Calculated properties

Task: estimate the r2SCAN+rVV10 result for In4Mg3 [Cmmm].
Answer: formation energy -0.12 eV/atom

Q: What does r²SCAN give for Sn8Pd40Sc7Si [I4/mmm] (no spin)?
A: The formation energy is -0.67 eV/atom.

Q: What does r²SCAN give for AlZnSrF7 [C2/c]?
A: The formation energy is -3.60 eV/atom.

Q: What does r²SCAN give for Y5Ir3 [P63/mcm]?
A: The formation energy is -0.78 eV/atom.

Q: What does r²SCAN give for GaNi2Ge3 [P-4m2]?
A: The formation energy is -0.20 eV/atom.

Experiment gives MgCN2 (R-3m) a formation enthalpy of -61 kcal/mol (298 K).
Task: estimate the r²SCAN result for MgCN2 [R-3m].
Answer: formation energy -0.75 eV/atom

Q: What does r²SCAN give for La(SeO3)F [P21/c]?
A: The formation energy is -2.59 eV/atom.

Task: estimate the r²SCAN result for MgBe2P2O8 [P2_1/c].
Answer: formation energy -2.73 eV/atom

Q: What does r2SCAN+rVV10 give for CsNaSe [P4/nmm]?
A: The formation energy is -1.34 eV/atom.

Q: What does GGA-PBEsol give for Lu3La2Na [P-3m1]?
A: The formation energy is 0.07 eV/atom.

Q: What does r2SCAN+rVV10 give for CdSb2O6 [P2]?
A: The formation energy is -1.56 eV/atom.

Q: What does r²SCAN give for Al8ZnHf2Mg [Imm2]?
A: The formation energy is -0.26 eV/atom.